First-principles data

At the DFT (r2SCAN) level, a Σ67 (972) symmetric tilt grain boundary with a [1̄11] tilt axis in fcc rhodium (remark: not checked against measurements) shows a Griffith work of fracture to the crystal's plain, relaxed surfaces of 3.80 J m-2 and a bulk work of separation W_sep for the same planes as the GB of 5.36 J m-2.